Computed values

Fe (elemental iron) [Fm-3m, no. 225], (001)-oriented surface, thickness t = 8.5 Å by GGA-PBEsol (remark: doubtful) → surface energy 3.87 J/m2; vs measured: Fe (bcc, Im-3m): mean surface energy 2.1 J/m²
Al5P2As3 [Cm] by GGA-PBEsol → calculated band gap 1.30 eV
Al2PbGeI2, In substituting for Ge in a sheet, 1 in 4 by DFT-LDA (remark: doubtful) → work function 4.33 eV
CuNiTi [I4mm, no. 107] by GGA-PBEsol → density of states within about 0.2 eV of the Fermi level 0.495 states/eV per atom, mean Fermi velocity 3.446 10⁵ m/s